1. clean (100) surface of TiN, Cl atom (bonded to Ti of the surface) of reacted SiMe3Cl (split into C3H9Si (on N and Ti) and Cl (on Ti)), 0.86 nm⁻² coverage: PBEsol ΔSCF on r2SCAN+rVV10 geometries (remark: not checked against measurements; other products may be lower) core-level Cl 2p3/2 binding-energy shift (relative to Cl bonded to Si in gaseous SiMe3Cl, after adding the adsorbate-free surface's work function) -4.25 eV
2. Au in Fm-3m, intrinsic stacking fault on (111), under 3% tensile strain along the plane's normal, counting the work against that constant stress: PBEsol on r2SCAN geometries (remark: not checked against measurements) planar fault energy 15.9 mJ/m²
3. WF6(ads) on surface-fluorinated monoclinic-phase HfO2(-111) with 18.3 F per 100 Å², molecular adsorbate, areal density 0.76 nm⁻²: RPA@PBEsol//r2SCAN+rVV10 (remark: not checked against measurements; the surface is metastable, as it has a lower form; a bond of the surface opens) adsorbate binding energy Eb (more negative = stronger binding) -0.41 eV
4. a-In–Ga–Zn–O with cation ratio In:Ga:Zn = 2:1:1, O atom (bonded to 2 In and 2 Zn; to 2 In and 1 Zn without the defect; 3.32 Å from the defect) at interstitial H (charge -1; as a hydroxyl; nearest metals In at 2.5 Å, In at 2.7 Å, Zn at 2.8 Å, Zn at 2.8 Å and In at 2.9 Å): DFT-r2SCAN (remark: not checked against measurements; a learned potential made the glass; the structure isn't a minimum in HSE06; metals trap two of the electrons, and in HSE06 such forms are almost never as stable as charge +1; includes a lasting rearrangement of the glass; without the cell's charged background, about 0.2 eV higher per unit of positive charge; with the core hole its sign may differ) O 1s BE shift (initial state only) vs. mean O BE of the defect-free film -0.04 eV, initial-state ΔBE(O 1s) vs. the same atom without the defect 0.51 eV
5. reaction H2O* + I* → HI* + OH* on the Mo(110) surface: optB88-vdW//rev-vdW-DF2 (remark: the same calculation in rev-vdW-DF2 missed its lab check) activation energy Ea (reference: reactants adsorbed separately) 1.22 eV
6. gaseous Ta(NEtMe), name: (ethylmethylamido)tantalum: ωB97M-V//ωB97X-D3(BJ) ground-state spin multiplicity (2S + 1) 3
7. gas-phase reaction [AlH2(NEt2)]2 → 2 AlH2(NEt2): a collision-limit estimate on r2SCAN-D4//PBE0-D3(BJ) (remark: not checked against measurements) maximum possible log10 k∞ at 200 °C, k∞ in s⁻¹ -5.1, maximum possible log10 k∞ at 300 °C, k∞ in s⁻¹ -0.6, maximum possible log10 k∞ at 400 °C, k∞ in s⁻¹ 2.5
8. first transition state in the aqueous cleavage of the Si-F bond of Si(OSiH3)3-F (a cluster model of fluorinated SiO2) by water (helped by NH3), 3 further explicit waters, etchant at 1 mol/L, associative path; at this point: Si-O forms: B3LYP-D4/C-PCM Si(central)–F(leaving) bond length 1.657 Å, imag. freq. (abs. value) 125 cm⁻¹, forming Si–O bond distance 2.265 Å, angle between the forming bond and the leaving-group bond 179 °
9. gas-phase dissociation TiMeF3 → TiF3 + CH3: PBE0-D3(BJ)//ωB97X-D3(BJ) (remark: not checked against measurements) bond cleavage energy at 0 K 2.40 eV
10. antiparallel two-layer stack with the lower GaS layer on AbbA sites and the upper SnS2 layer on CbA sites, sites labeled bottom to top, uppercase for anions and lowercase for cations, strained to the same lattice parameter: DFT (LDA) (remark: not checked against measurements) ΔE vs. AbbA BaC stacking -1.48 meV per unit cell, van der Waals gap (distance between facing atomic planes) 2.885 Å, dipole potential step (upper vacuum relative to lower vacuum) -45.8 mV, in-plane rigid-layer mode frequency 19.8 cm⁻¹, layer-breathing mode (LBM) frequency for rigid layers 31.0 cm⁻¹
11. Σ33 (441)[1-10] symmetric tilt grain boundary in bcc Ta: PBEsol + Landauer transport (remark: the same calculation in r2SCAN missed its lab check; may depend on the cell's size) RA product 0.720 fΩ m², electron reflection coefficient R (mean) 55.9 %, G/A (Landauer) 0.7763 ×10¹⁵ S/m²
12. gaseous SiMe3(NCO): PBE0-D3(BJ) central-atom-to-ligand Si-C distance 1.863 Å, central-atom-to-ligand Si-N distance 1.729 Å, intrinsic atomic orbital charge on the central Si 1.33 e, QTAIM charge on the central Si 2.95 e
13. a-SiC:H with 42 at.% H (modeled as Si40C44H60), reaction Si-CH3 + HCl → Si-Cl + CH4 of one molecule with one Si-CH3 bond, at one 1.89 Å bond picked as typical, with the attacked Si bonded to 3 C and 1 Si, and the leaving C to 3 H and 1 Si at angles of 107°, 107° and 119° to the bond, at the transition state: r2SCAN+rVV10 (remark: the glass is a bond-switching model; the highest of 2 saddles) imaginary frequency ωi of the unstable mode in an otherwise rigid glass 42 cm⁻¹, Si–C distance (attacked atom to leaving atom) 2.40 Å, distance between the attacked Si and the Cl of the molecule 3.09 Å, Cl(molecule)–H(transferred) distance 2.29 Å, distance between the leaving-group carbon and the transferring hydrogen 1.12 Å
14. gaseous Si(vinyl)3, name: trivinylsilicon: PBE0-D3(BJ)//ωB97X-D3(BJ) (remark: not checked against measurements) ionisation energy (vertical) 6.74 eV, adiabatic ionisation energy 6.12 eV, vertical electron affinity EA_v 0.83 eV, EA_adiab 1.17 eV, VDE (anion) 1.76 eV
15. bare Ru(0001) versus amorphous SiO2 with 4.1 OH per nm², initial uptake of tricarbonyl(trimethylenemethane)ruthenium after the inhibitor thiophene (100 Pa; a full layer wherever it stays), precursor at 10 Pa: transition-state theory on rev-vdW-DF2//r2SCAN+rVV10 (no better than guessing on published processes) (remark: this method missed its lab check on sticking probabilities; first steps on ideal surfaces, not a film's selectivity; one patch of a glass that a learned potential made; the limits are for a further step that takes 1 s or no time; the reference surface relaxed to a lower form; the slab has a lower form; this approach missed its lab check on selectivity; uptake on Ru(0001) may be too high) minimum log10 ratio of the uptake rate on Ru(0001) to that on SiO2 at 250 °C 2.3, minimum log10 ratio of the uptake rate on Ru(0001) to that on SiO2 at 350 °C 0.5, maximum log10 ratio of uptake rates, Ru(0001) over SiO2, at 250 °C (upper bound) 4.7, maximum log10 ratio of uptake rates, Ru(0001) over SiO2, at 350 °C (upper bound) 6.1
16. α-cristobalite SiO2 (101) with silanol number αOH = 4.9 nm⁻² (single silanols), Mo atom (in Cl3H3MoN2; bonded to N and 3 Cl, and to O of the surface) of the adsorbed product of the step O-MoCl4* + N2H4 → O-MoCl3(NHNH2)* + HCl (earlier: MoCl5 binds at O-H and loses Cl as HCl), 0.61 nm⁻² coverage: r2SCAN ΔSCF on r2SCAN+rVV10 geometries (remark: its lab check passed, but had no case like this; its calibration, in a metal, may not carry over; the product may have lower forms; about the mean of a spin-split line; functionals disagree widely; less sure for a transition metal in a compound) Mo 3d5/2 BE (vs. E_vac of the adsorbate-free surface, one-point calibration to experiment) 237.03 eV
17. the reaction CH2CHC* → CHCHC* + H* on Rh(211): rev-vdW-DF2 (remark: this method missed its lab check) barrier height from the adsorbed reactant to the transition state 0.32 eV
18. CH2N adsorbate on the Ni/Si-terminated NiSi(111) facet: rev-vdW-DF2 sum of net atomic Bader charges over the adsorbate -1.93 e, ΔΦ (after minus before adsorption) at one adsorbate per 1.16 nm² -0.19 eV, largest harmonic frequency of the adsorbed species 3003 cm⁻¹
19. amorphous In-Ga-Zn oxide (In:Ga:Zn = 1:2:1), O atom (bonded to 2 In, 1 Ga and 1 Zn at 1.86 to 2.26 Å), defect-free, quenched sample 2: DFT-r2SCAN (remark: such values missed their lab check; a learned potential made the glass) C_Q(¹⁷O) 3.06 MHz, η (EFG) 0.65
20. gas-phase ion-pair formation e⁻ + Cu(acac)(NH3) → Cu(NH3)⁺ + acac⁻ + e⁻, acac: acetylacetonato: ωB97M-V//ωB97X-D3(BJ) (remark: not checked against measurements) thermodynamic energy threshold E_thr at 0 K 7.02 eV
21. gas-phase dissociation NHSiMe3⁻ → (CH3)3SiN + H⁻, parent molecule: trimethylsilylaminyl radical: ωB97M-V//ωB97X-D3(BJ) (remark: not checked against measurements) dissociation energy (T = 0 K) 5.10 eV
22. Cu2O(100) with 5.6 bridging OH per nm² (a model of copper's native oxide) versus amorphous SiO2 with 4.1 OH per nm², initial uptake of MoCl5 after the inhibitor trimethoxy(propyl)silane (100 Pa; a layer with a one-molecule gap in each cell wherever it stays), precursor at 10 Pa: transition-state theory on rev-vdW-DF2//r2SCAN+rVV10 (no better than guessing on published processes) (remark: this method missed its lab check on sticking probabilities; first steps on ideal surfaces, not a film's selectivity; one patch of a glass that a learned potential made; the slab has a lower form; this approach missed its lab check on selectivity; uptake on SiO2 may be too low; uptake on oxidised Cu may be too high) log10 of the uptake rate ratio, surface-oxidized Cu versus SiO2, 250 °C 2.0, log10 of the uptake rate ratio, surface-oxidized Cu versus SiO2, 400 °C 2.5, log10 of the uptake rate ratio, surface-oxidized Cu versus SiO2, 550 °C 2.8
23. amorphous InGaZnO4 (cooled at 3 K/ps), O atom (bonded to 1 In, 1 Ga and 2 Zn; 3.09 Å from the defect) at an O vacancy holding one H (charge +1; as H on metal; the missing O was bonded to 1 Ga and 3 Zn; nearest metals Ga at 1.8 Å, Zn at 1.9 Å, Zn at 2.9 Å, Zn at 3.1 Å and Ga at 3.3 Å): LAK on r2SCAN geometries (remark: such values missed their lab check; a learned potential made the glass; includes a lasting rearrangement of the glass) C_Q(¹⁷O) 2.51 MHz
24. gas-phase reaction InMe3 + HF → InMe2F + CH4: ωB97M-V//PBE0-D3(BJ) (remark: not checked against measurements; the barrier from the reactants' complex may be much higher) Δ‡H (one step, 298 K, from separated reactants) 1.2 kJ mol⁻¹, Gibbs free energy of activation at 298 K and 1 bar (one step, relative to separated reactants) 40 kJ mol⁻¹, Gibbs free energy of activation at 500 K and 1 bar (one step, relative to separated reactants) 67 kJ mol⁻¹, Gibbs free energy of activation at 700 K and 1 bar (one step, relative to separated reactants) 94 kJ mol⁻¹
25. Cu vacancy on Al-terminated θ-CuAl2(001), unreconstructed surface, lowest-energy termination: r2SCAN + transition-state theory with r2SCAN vibrations (remark: this method missed its lab check on pure metals' adatoms; its lowest form is Al vacancy plus Al on Cu's site) log10[D_defect (cm²/s)] at T = 300 °C -8.5, log10(δD_s / cm³ s⁻¹) at 100 °C, stoichiometric crystal -30.2, log10(δD_s / cm³ s⁻¹) at 300 °C, stoichiometric crystal -22.6, log10(δD_s / cm³ s⁻¹) at 400 °C, stoichiometric crystal -20.5
26. Si(100)-(2×1) slab fully Cl-capped at the dimers, one Cl per dimer atom, etch step (*Si)2GeCl2 + HCl(g) → (*Si)GeCl3 + *SiH (HCl breaking the Ge-Si back bond; once the site has reacted with 1 Cl2; Ge in place of the reacting Si atom), 1.18 nm² slab cell: transition-state theory on rev-vdW-DF2//r2SCAN+rVV10 (remark: r2SCAN+rVV10 missed its lab check on barriers; a lower path may exist; includes the strain of a crowded layer) log10 of the rate per vacant site in s⁻¹ for barrier crossing from the gas phase, 1 Torr and 25 °C -19.0, log10 of the rate per vacant site in s⁻¹ for barrier crossing from the gas phase, 1 Torr and 250 °C -9.8, log10 of the rate per vacant site in s⁻¹ for barrier crossing from the gas phase, 1 Torr and 600 °C -4.8, base-10 logarithm of the forward rate constant in s⁻¹ at 25 °C, with the adsorbed state as the initial state -14.4, base-10 logarithm of the forward rate constant in s⁻¹ at 250 °C, with the adsorbed state as the initial state -3.5, base-10 logarithm of the forward rate constant in s⁻¹ at 600 °C, with the adsorbed state as the initial state 2.2
27. β-Si3N4(0001) with 6.0 NH2 and 6.0 NH per nm², band of the antisymmetric deformation of CH3 bonded to C (mixed with the umbrella of CH3 bonded to O; antisymmetric deformation of CH3 bonded to O; 5 modes per cell) at the reacting site after the step N-H* + Hf(MeCp)2Me(OMe) → N-Hf(MeCp)2(OMe)* + CH4, 1.5 nm² cell: rev-vdW-DF2 (remark: such values missed their lab check in r2SCAN+rVV10; the product may have lower forms) intensity-weighted average harmonic wavenumber 1432 cm⁻¹
28. gaseous SiMe2(nBu), name: butyldimethylsilicon: ωB97M-V//ωB97X-D3(BJ) silicon 3p content of the orbital containing the added electron in the relaxed negative ion 60 %, silicon 3s content of the orbital containing the added electron in the relaxed negative ion 18 %, hydrogen 1s content of the orbital containing the added electron in the relaxed negative ion 9 %, carbon 2p content of the orbital containing the added electron in the relaxed negative ion 6 %, excess-electron orbital RMS radius (optimised anion) 2.0 Å
29. cubic In2O3, C-for-O substitution (C(O)), q = +4, C displaced from the lattice site on relaxation, similar to a vacancy–interstitial complex, without phonon–carrier scattering: PBEsol (partly with r2SCAN force constants) + T-matrix and Boltzmann transport (remark: the same calculation in r2SCAN missed its lab check on dopants that give free carriers; the defect's scattering is probably a little low; the change in the bonds probably reaches beyond the atoms calculated; rough, as an atom is too loosely held to be harmonic) 300 K lattice thermal conductivity at a defect density of 1E17 cm-3 12.8 W/m-K, lattice component of the thermal conductivity at 300 K with 1 × 10¹⁸ defects per cm³ 12.7 W/m-K, phonon thermal conductivity at 300 K and a defect density of 1 × 10¹⁹ cm⁻³ 11.9 W/m-K, phonon thermal conductivity at 300 K and a defect density of 1 × 10²⁰ cm⁻³ 8.31 W/m-K
30. amorphous In-Ga-Zn oxide (In:Ga:Zn = 2:1:2), O atom (neighbours Ga at 1.95 Å (which has 4 O), Zn at 2.09 Å (4 O), In at 2.13 Å (5 O), In at 2.28 Å (6 O); 2.47 Å from the defect) at an O vacancy (charge +2; the missing O was bonded to 3 In; nearest metals In at 2.2 Å, In at 2.9 Å, In at 3.0 Å, Zn at 3.1 Å and Ga at 3.6 Å), 1 eV broadening, energy scale calibrated to ZnO's measured peak: r2SCAN with half a core hole (remark: such values missed their lab check; a learned potential made the glass) leading-edge position of the O K-edge XAS at σ_abs = 0.25 Mb 531.92 eV, O K-edge XAS intensity-weighted average energy (IWAE, 528–548 eV) 538.50 eV, photon energy of the 1st of 2 absorption maxima at the oxygen K edge 535.7 eV, position of the 2nd of 2 oxygen K-edge absorption peaks 537.9 eV
31. Gd,Nb-codoped polar orthorhombic HfO2 (Pca2₁) with 3.12% Gd and 3.12% Nb on the cation sites, zero external stress, one Hf30GdNbO64 SQS supercell, one domain, index 1 for the long axis and 3 for the polar axis, pointing along P relative to fluorite: DFT-r2SCAN (remark: not checked against measurements) piezo coefficient d33 -1.6 pm/V, piezo coefficient d31 -4.3 pm/V, piezo coefficient d32 -1.7 pm/V, piezo coefficient d15 -3.5 pm/V, piezo coefficient d24 7.1 pm/V, d33,f of a substrate-clamped film along the c axis -3.35 pm/V
32. the aqueous reaction HF + SiH2F(SiH3) → SiH2F2 + SiH4, undissociated molecules at 1 mol/L in pure water, no explicit solvent: r2SCAN-D4/SMD//B3LYP-D4 (remark: checked against only a few measurements; the continuum hydrates HF too weakly) change in Gibbs energy on reaction at 25 °C -142.9 kJ mol⁻¹